PBEsol+DMFT at 600 K with a fixed double counting, paramagnetic run on Co₅Pd₄H (space group I4/mmm), double counting: fixed, kelvin: 600 finished: DMFT bandgap E_g in the PM phase = 0.0 eV, mass enhancement m*/m from DFT+DMFT = 4.4, linear specific-heat coefficient γ (DMFT, per f.u.) = 311.1 mJ/(mol K²), largest persistent on-site moment along one axis in the paramagnetic DMFT solution = 1.7 μB, largest equal-time local moment along one axis in DMFT = 1.88 μB
PBEsol+DMFT at 600 K with a fixed double counting, paramagnetic run on Fe3BN3 (space group P4mm), double counting: fixed, kelvin: 600 finished: DMFT bandgap E_g in the PM phase = 0.0 eV, largest persistent on-site moment along one axis in the paramagnetic DMFT solution = 3.3 μB, largest equal-time local moment along one axis in DMFT = 3.38 μB